Calculated properties

According to TASK, oxygen vacancy (V_O) close to the interface between amorphous Al₂O₃ and amorphous InGaZn₄O₇ (0.7 Å into the a-Al₂O₃ from interface 1) (remark: one site in one model; a metastable level in HSE06; includes a wider rearrangement of the stack; the same calculation in HSE06 missed its lab check) has a +1/0 CTL referenced to the VBM of amorphous InGaZn₄O₇ of 1.77 eV.
At the DFT-HSE06 level, substitutional N on an O site with added H near the amorphous HfO₂/amorphous InGaZn₄O₇ interface (6.7 Å into the a-InGaZn₄O₇ from interface 1) (remark: one site in one model; a metastable level; the glass itself may hold the carrier; the passivant doesn't stay bonded at the defect; this method missed its lab check) shows a +1/0 CTL referenced to the VBM of amorphous InGaZn₄O₇ of 0.82 eV.